We ran PBEsol+D3(BJ) on RbSbF$_6$ (rubidium hexafluoroantimonate) [Fm$\bar{3}$m] and found that its calculated smallest direct gap is 5.608 eV.

We ran optB88-vdW on Li2MgHgF6 [R3] (+1% uniaxial strain along [0001]) and found that its calculated smallest direct gap is 3.136 eV.

We ran GGA-PBEsol on NiCuZnAl [F$\bar{4}$3m] (constrained to the PdCuZnAl lattice) and found that its density of states within about 0.2 eV of the Fermi level is 0.360 states/eV per atom, its mean Fermi velocity is 8.831 10⁵ m/s and its largest spin moment on one atom is 0.000 μB.

We ran GGA-PBEsol on HfTiZnGa [I-4m2] and found that its formation energy is -0.4 eV per atom.